1. Tl2Se5 (110) (#12), film thickness 12.3 Å: WC ionization energy 4.21 eV
2. ordered CdSe0.5Te0.5 (#122), Bi on the Te site, 1 out of 8: r²SCAN (remark: doubtful) total spin moment per cell 0.332 μB, maximum site-projected spin moment 0.103 μB
3. Fe4Co (#164): MACE-MPA-0 (machine-learned potential) atomic volume 11.6 Å^3/atom
4. Ta5Ni8 (R-3m), (10-11) surface, 8.1 Å film: HSE WF 4.57 eV
5. Sb4STe5, neutral Te vacancy (site 5 of 5) in a sheet, 20-atom cell: GGA-PBEsol (remark: doubtful) conduction band minimum below the vacuum level 4.39 eV
6. ordered Sr0.5Ca0.5O (#123), neutral Ca interstitial, simulation box of 32 atoms: AM05 (remark: doubtful) total spin moment per cell 0.242 μB, maximum site-projected spin moment 0.113 μB
7. K2NiF4-type Sr2TiO4, P on the O site (next to 2 Ti), 1 out of 20: GGA-PBEsol energy of substitution 8.18 eV
8. ordered Mg0.125Cd0.5Zn0.375O (#156), neutral Zn on the Cd site (site 2 of 4), 48-atom simulation cell, with respect to the elemental phases: r²SCAN defect formation enthalpy ΔH_f -1.06 eV
9. ordered Mg0.5Zn0.5S0.75Se0.25 (#6), neutral missing S atom (site 3 of 3), 32-atom simulation cell, with respect to the elemental phases: GGA-PBEsol defect formation enthalpy ΔH_f 3.73 eV
10. MgY4In3 (100) (#139), film thickness 10.5 Å: PET-MAD-S 1.6 (machine-learned potential) γ_surf 1.00 J m⁻²
11. ordered W0.25Mo0.75S1.5Te0.5 (#187), neutral Mo interstitial, 36-atom simulation cell, with respect to the elemental phases: mBEEF (remark: doubtful: it includes the strain energy of another functional's geometry) defect formation enthalpy ΔH_f 2.99 eV
12. ordered ZnS0.8Te0.2 (100) (#82), film thickness 13.0 Å: r²SCAN ionization energy 5.89 eV
13. Hf2GeSb (#160), neutral missing Ge atom, 28-atom simulation cell, with respect to the elemental phases: GGA-PBEsol defect formation enthalpy ΔH_f 2.89 eV
14. TiTa5Al2C4 (P-3m1), neutral Ta-on-Al antisite, 48-atom cell, from the pure elements: GGA-PBEsol defect formation enthalpy ΔH_f 1.45 eV
15. Ba4SbAsH2 (#74): mBEEF hole conductivity effective mass (directional harmonic mean) 0.465 m_0
16. La2Co3CuAs4 (P-4m2): r²SCAN+rVV10 (remark: doubtful: it includes the strain energy of another functional's geometry) heat of formation -0.79 eV per atom